bare Ir(111), etch step O2(g) → O (on 1 Ir) + O (on 3 Ir) (O2 breaking its O-O bond), 1.02 nm² cell by r2SCAN+rVV10 -> atomic charge of the reacting Ir atom at the transition state from Bader analysis 0.34 e